Compound & Symmetry & System & Functional & Remark & Result \\
\hline
fluorinated monoclinic HfO2(001), with 7.6 bridging F per nm² & - & recoil ejection of F from the surface, kick 25° from the outward normal at a random open azimuth to the F atom, which has 2 F-Hf bonds to the surface and is outermost, 1.06 nm² cell at 0 K, one trajectory after a recoil of 9.732 eV & r2SCAN molecular dynamics & the fragment may still share charge with the slab where its flight was stopped & gain in potential energy (at 6.46 fs) 1.22 eV; gain in potential energy (at 12.52 fs) 2.80 eV; gain in potential energy (at 19.29 fs) 4.06 eV; gain in potential energy (at 28.14 fs) 5.09 eV; gain in potential energy (at 37.97 fs) 5.77 eV; gain in potential energy (at 47.07 fs) 6.14 eV \\
the transition state of the gas-phase silylation TiI4 + Si2Cl6 → Ti(SiCl3)I3 + SiCl3I & - & singlet path & ωB97X-D3(BJ) & - & Ti-I distance (breaking bond) 2.75 Å; Ti-I Mayer bond order (breaking bond) 0.69; Si-Si distance (breaking bond) 2.73 Å; Si-Si Mayer bond order (breaking bond) 0.46; Ti-Si distance (forming bond) 2.81 Å; Ti-Si Mayer bond order (forming bond) 0.39 \\
NH$_2$- and NH-covered beta-phase Si$_3$N$_4$(0001) (6.0 and 6.0 per nm², respectively) & - & surface N atom (bonded to 2 H and Si, and to Al of the adsorbate; donating an H bond to N; level with the adsorbate-free surface's top heavy atom; one of 2 alike) beside the adsorbed product of the step N-H* + AlCl3 → N-AlCl2* + HCl, coverage 0.67 per nm² & r2SCAN ΔSCF on r2SCAN+rVV10 geometries & its lab check passed, but had no case like this; the product may have lower forms & core-level N 1s binding energy (from the vacuum level of the adsorbate-free surface, calibrated to one measured line) 402.91 eV; core-level N 1s binding-energy shift (relative to the substrate's own line) 2.49 eV; initial-state part of the N 1s shift (relative to the substrate's own line) 1.71 eV; final-state (screening) part of the N 1s shift (relative to the substrate's own line) 0.78 eV \\
reaction Al(N(CH3)2)Cl2* → AlCl2* + N(CH3)2* on Al-terminated θ-CuAl2(001) & - & - & optB88-vdW//rev-vdW-DF2 & this method puts whole depositions too far uphill & reaction energy (each species adsorbed separately) 0.51 eV \\
SiH$_3$ on NiSi(111) with mixed Ni/Si termination & - & 1.16 nm² cell & optB88-vdW//rev-vdW-DF2 & not checked against measurements & mean formation energy per adsorbate (0.9 per nm², against SiH4(g) and H2(g)) -0.89 eV; mean formation energy per adsorbate (2.6 per nm², against SiH4(g) and H2(g)) -0.86 eV; mean formation energy per adsorbate (3.5 per nm², against SiH4(g) and H2(g)) -0.79 eV; mean formation energy per adsorbate (4.3 per nm², against SiH4(g) and H2(g)) -0.71 eV; mean formation energy per adsorbate (5.2 per nm², against SiH4(g) and H2(g)) -0.64 eV; mean formation energy per adsorbate (6.0 per nm², against SiH4(g) and H2(g)) -0.53 eV \\
RhAl & Pm-3m & free-standing 0.74 nm thick (100) film, 5 atomic layers, both faces Al-terminated, 300 K, current along [011] & PBEsol + non-self-consistent spin-orbit coupling on rescaled r2SCAN geometries & not checked against measurements; functionals differ widely on its moments; run without spin, though it may be magnetic & ballistic conductance per width 7.19 G₀/nm; ballistic conductance per cross-sectional area 0.749 ×10¹⁵ S/m²; ratio to the bulk's ballistic conductance per area 1.78; ratio to the bulk's conductivity (at the same constant relaxation time) 0.917 \\
gas-phase reaction W(CH3)6 → W(CH3)5 + CH3 & - & - & rev-vdW-DF2//PBE0-D3(BJ) & - & reaction enthalpy at 298 K 163.9 kJ/mol \\
clean molybdenum (110) surface & - & reaction MoCp2H2 → C10H11Mo* + H* (by C-H scission; MoCp2H2 = bis(cyclopentadienyl)dihydridomolybdenum), 1.12 nm² cell & optB88-vdW//r2SCAN+rVV10 & r2SCAN+rVV10 missed its lab check on barriers & transition-state energy (relative to the separated reactants) -2.55 eV \\
aqueous Si(OSiH$_3$)(OH)$_2$-OSiH$_3$ + NH$_3$ reaction (Si–O cleavage, SiO$_2$ cluster model) & - & 3 further explicit waters, etchant at 1 mol/L, associative path & LC-ωPBE-D3(BJ)/SMD//B3LYP-D4 & this method missed its lab check; the change with temperature is unreliable & log10 of the Eyring rate per bond in s⁻¹ (80 °C, 1 mol/L of etchant) -6.6 \\
*PH$_2$ → *PH + *H over Ru(0001) & - & - & RPBE//rev-vdW-DF2 & not checked against measurements & reaction energy (each species adsorbed separately) -0.66 eV \\
tungsten diiodide & No. 64 & - & rev-vdW-DF2 & - & volume 36 Å³/atom \\
acac-release step SiHOC(CH$_3$)(CHC(CH$_3$)(O))* ⟶ acac* + SiH* at the Ni(111) surface & - & acac: acetylacetonate & RPBE//rev-vdW-DF2 & - & activation barrier from the adsorbed reactant 0.71 eV \\
gaseous Ti(SiH3)(OMe)3⁻ & - & doublet, anion of: trimethoxo(silyl)titanium & ωB97X-D3(BJ) & - & largest O-Ti-Si angle 108 degrees \\
C11b molybdenum disilicide & - & - & r2SCAN+SOC + Boltzmann transport & the same calculation in r2SCAN missed its lab check & phonon-limited resistivity at 373 K (along a) 24.9 μΩ cm; phonon-limited resistivity at 373 K (along c) 16.4 μΩ cm; phonon-limited resistivity at 373 K (averaged over directions) 21.3 μΩ cm \\
reaction dmap* + H2O* → Hdmap* + OH* on Cu(111) & - & Hdmap: 1-dimethylamino-2-propanol, dmap: 1-dimethylamino-2-propoxide & optB88-vdW//rev-vdW-DF2 & not checked against measurements & reaction energy (each species adsorbed separately) 0.29 eV \\
Ga-Zn-O in the amorphous phase (Ga:Zn at. ratio 1:5) & - & O atom (neighbours Zn at 1.91 Å (which has 4 O), Zn at 1.96 Å (4 O), Zn at 2.01 Å (4 O), Zn at 2.02 Å (4 O); 3.06 Å from the defect) at an O vacancy (charge +1; the missing O was bonded to 4 Zn; nearest metals Zn at 2.0 Å, Zn at 2.0 Å, Zn at 2.1 Å, Zn at 2.2 Å and Zn at 2.8 Å) & HSE06 on r2SCAN geometries & not checked against measurements; a learned potential made the glass; it may ionize in a larger cell; this form is never the stable one in HSE06 & isotropic ¹⁷O hyperfine coupling -55.7 MHz; principal ¹⁷O hyperfine value (smallest in size) -49.2 MHz; principal ¹⁷O hyperfine value (middle in size) -49.3 MHz; principal ¹⁷O hyperfine value (largest in size) -68.7 MHz \\
the gas-phase reaction SiCl3(OMe) → SiHCl3 + HCHO & - & - & CCSD(T)//PBE0-D3(BJ) & not checked against measurements & activation enthalpy at 298 K (one step) 346.3 kJ/mol \\
isolated Ti⁰–Te⁰ atom pair & - & lowest electronic state found, relative to the separate atoms & scalar-relativistic CCSD(T) & not checked against measurements & interaction energy (0.6 Å apart) 1064.2 eV; interaction energy (0.7 Å apart) 623.7 eV; interaction energy (0.8 Å apart) 391.7 eV; interaction energy (0.9 Å apart) 258.8 eV; interaction energy (1 Å apart) 174.8 eV; interaction energy (1.1 Å apart) 118.1 eV \\
alpha-Al2O3 & R-3c & C on O's site next to a vacancy of O, charge -1, spin 1/2, about C1 symmetry, nucleus: O with 4 Al at 1.86 to 1.97 Å, 1.97 Å from the atom with the most spin & r2SCAN on HSE06 geometries & - & quadrupole coupling eQVzz/h of ¹⁷O 1.98 MHz; net spin on the atom (in its Voronoi cell) 0.035 electrons \\
amorphous SiO$_2$ with 4.1 OH/nm² & - & PH3 adsorbed, 1.45 nm² cell & r2SCAN+rVV10 & one patch of a glass that a learned potential made; the slab has a lower form & shortest distance from the molecule's P to the surface's H 2.31 Å; net Bader charge of the adsorbed molecule 0.07 e \\
t-ZrO$_2$ (space group P42/nmc) co-doped with 6.25% Al and 6.25% Sc on cation sites plus 3.12% compensating V_O per O site & - & stress-free, one quasi-random Zr28Al2Sc2O62 cell & r2SCAN+rVV10 & not checked against measurements; the tetragonal cell is distorted, and is tetragonal only on average & calculated band gap (counting any defect levels) 4.3 eV \\
the aqueous cleavage of the B-O bond of B(OH)2-OPO(OH)2 (a cluster model of borophosphosilicate glass) by acid hydrolysis with H3O⁺ & - & 3 further explicit waters, etchant at 1 mol/L, an alternative to the lowest path found, associative path & r2SCAN-D4/SMD//B3LYP-D4 & this method missed its lab check; probably too high, as the hydronium must stay beside the bond & Gibbs energy barrier at 25 °C (largest rise from the reactants or any minimum reached first) 38.3 kJ/mol \\
gas-phase dissociative ionization e⁻ + Ru(allyl)I(CO)3 → Ru(allyl)I(CO)2 + CO⁺ + 2 e⁻ & - & - & B2GP-PLYP-D3(BJ)//ωB97X-D3(BJ) & not checked against measurements & thermochemical threshold energy at 0 K 15.59 eV \\
4-layer stack of InSe in AbbA BaaB AbbA BaaB stacking & - & sites lettered from the bottom, anions in capitals & HSE06 on r2SCAN+rVV10 geometries & not checked against measurements & valence band maximum relative to the vacuum above (at 0.11 of the way from Γ to K) -5.957 eV; share of the valence band maximum on layer 1 from the bottom 15 %; share of the valence band maximum on layer 2 from the bottom 35 %; share of the valence band maximum on layer 3 from the bottom 35 %; share of the valence band maximum on layer 4 from the bottom 15 %; conduction band minimum relative to the vacuum above (at Γ) -4.421 eV \\
ZrO$_2$ (Pca2₁) doped with Te at 3.12% of the cation sublattice & - & stress-free, one quasi-random Zr31TeO64 cell & r2SCAN+rVV10 & - & effective coordination number of Te 4.6; mean bond length of Te 2.063 Å; effective coordination number of Zr 6.8; mean bond length of Zr 2.148 Å; effective coordination number of O 3.4; mean bond length of O 2.145 Å \\
the gas-phase dissociative electron attachment e⁻ + Ge(SiCl3)Cl3 → Ge(SiCl3)Cl2 + Cl⁻ & - & - & PBE0-D3(BJ)//ωB97X-D3(BJ) & not checked against measurements & thermochemical threshold energy at 0 K 0.25 eV \\
an extra Zn atom in amorphous SiO2 & - & Fermi level at mid-gap & PBEsol on r2SCAN geometries & not checked against measurements; a learned potential made the glass; no lower charge was tried & most stable charge state 0.00 e \\
isolated Ge⁰–Lu⁰ atom pair & - & lowest electronic state found, spin-unrestricted & scalar-relativistic r2SCAN & - & expectation value of S² (2.4 Å apart) 3.83 \\
Cr$_2$Ta & No. 227 & r2SCAN structure & DFT (PBEsol) & - & ballistic conductance per area (across the (001) plane) 0.736 ×10¹⁵ S/m²; ballistic conductance per area (across the (110) plane) 0.743 ×10¹⁵ S/m²; ballistic conductance per area (across the (111) plane) 0.739 ×10¹⁵ S/m² \\
Si(111)-2×2 adatom surface, otherwise clean & - & reaction Cl* + H* → HCl(g) (recombinative desorption) at an adatom and the nearest rest atom (Ge-Cl and Ge-H), 1.54 nm² cell & RPBE//r2SCAN+rVV10 & not checked against measurements & reaction energy (to the separated products) 1.20 eV; reaction energy (to the adsorbed products, before desorption) 1.63 eV; desorption energy of the gaseous product -0.43 eV \\
TiN(100) (clean surface) & - & reaction ZrCl4 → ZrCl3* + Cl* at a full inhibitor layer of butanethiol (bound by BuSH → C4H9S* + ½ H2; 5.6 per nm²), 1.78 nm² cell, gas at 10 Pa & transition-state theory on rev-vdW-DF2//r2SCAN+rVV10 & not checked against measurements; from a constrained structure, not a true saddle; other bonds change too; the inhibitors move aside, over an unknown barrier; the reference layer relaxed to a lower form; the top may be a constrained point on the way into the layer; with estimated vibrations & log10 of the rate constant of the reaction from the adsorbed state in s⁻¹ (250 °C) -17.7 \\
reactant complex for gas-phase abstraction from PtCl₂(CO)₂ by SiH₃ to give PtCl(CO)₂ and SiH₃Cl & - & doublet & r2SCAN-D4//ωB97X-D3(BJ) & not checked against measurements; strong spin-orbit coupling is left out & enthalpy at 298 K relative to the separated reactants -52.2 kJ/mol \\